{"formula": "Ge2InGaTe5", "sg": "#156", "xc": "r²SCAN", "DOS at the Fermi level [states/eV per atom]": 0.351}
{"formula": "molybdenum", "xc": "GGA-PBE", "DOS at the Fermi level [states/eV per atom]": 0.601, "avg. Fermi velocity vF [10⁵ m/s]": 7.886}
{"formula": "Fe3NiN", "sg": "Pm-3m", "case": "+1.5% uniaxial strain along [110], other dimensions held", "xc": "DFT-LDA", "DOS at the Fermi level [states/eV per atom]": 1.459, "spin polarisation near the Fermi level [%]": -40.36, "maximum local spin moment [μB]": 1.909}
{"formula": "RuPbO3", "sg": "#221", "case": "pressurized to 10 GPa", "xc": "r²SCAN", "DOS at the Fermi level [states/eV per atom]": 0.268, "spin polarisation near the Fermi level [%]": -46.81, "maximum local spin moment [μB]": 1.116}